First-principles data

[RPBE] Nb segregated at the Σ5 (310)[001] symmetric tilt grain boundary in fcc Rh, Γ = 1/0.91 atoms/nm² (remark: the same calculation in r2SCAN missed its lab check): ΔE_seg for the most stable segregation site, bulk Rh substitutional reference (negative = attractive) = -0.20 eV